First-principles data

Task: estimate the HSE06 result for Cd2SnSiBi4 (space group I-4).
Answer: volume per atom 35.8 Å3/atom

Task: estimate the HSE06+D3(BJ) result for Sn2TaSe4Te2 (space group C2/m) ((001) biaxial strain, ε = +0.5%).
Answer: volume per atom 25.7 Å3/atom

Task: estimate the PBEsol result for GaSc2Al2N5 (space group C2).
Answer: Hill shear modulus 65.00 GPa, VRH-averaged elastic modulus E 173.3 GPa, highest Γ-point phonon frequency of the simulation cell 666.5 cm-1, mixing enthalpy with respect to I-4 GaAl4N5 and I-4 GaSc4N5 42.51 meV atom⁻¹, ν (Hill average) 0.333 and longitudinal acoustic velocity (polycrystalline average) 8.149 km/s

Task: estimate the r2SCAN result for Ca2La2Rh (space group P4/mmm).
Answer: electron-phonon resistivity at 300 K 69.4 uOhm cm